Within r2SCAN, SrLaNi2Sb2 [#164] is found to have a width of hyperbolic range of 0.03 eV and a mean interband ε2 from 800 to 2500 nm of 20.
Within r2SCAN, Y8AsP3S4 [#166] is found to have a width of hyperbolic range of 0.00 eV and a mean interband ε2 from 800 to 2500 nm of 2.0.
Within r2SCAN+rVV10, TlInBi [#187] is found to have a width of hyperbolic range of 0.00 eV and a mean interband ε2 from 800 to 2500 nm of 61.
Within r2SCAN+rVV10, Sb4PTe7 [#164] is found to have a width of hyperbolic range of 0.00 eV and a mean interband ε2 from 800 to 2500 nm of 64.
SrZnAl [C2/m] was studied in r2SCAN, where its width of hyperbolic range equals 0.00 eV and its mean interband ε2 from 800 to 2500 nm equals 26.
Sr2Ag3In6 [#189] was studied in r2SCAN, where its width of hyperbolic range equals 0.00 eV and its mean interband ε2 from 800 to 2500 nm equals 49.
CaCu3Zn2 [#63] was studied in r2SCAN, where its width of hyperbolic range equals 0.00 eV and its mean interband ε2 from 800 to 2500 nm equals 46.
BaCuAg [#187] was studied in r2SCAN, where its width of hyperbolic range equals 0.00 eV and its mean interband ε2 from 800 to 2500 nm equals 22.
LaY3B24 [#65] was studied in r2SCAN, where its width of hyperbolic range equals 0.00 eV and its mean interband ε2 from 800 to 2500 nm equals 5.2.
Y4ZnSe2 [C2/m] was studied in r2SCAN+rVV10, where its width of hyperbolic range equals 0.00 eV and its mean interband ε2 from 800 to 2500 nm equals 23.
V3Mo2Pd [P4/mmm] was studied in r2SCAN, where its width of hyperbolic range equals 0.00 eV and its mean interband ε2 from 800 to 2500 nm equals 73.
Pd7SnBi2As2 [#139] was studied in r2SCAN, where its width of hyperbolic range equals 0.04 eV and its mean interband ε2 from 800 to 2500 nm equals 47.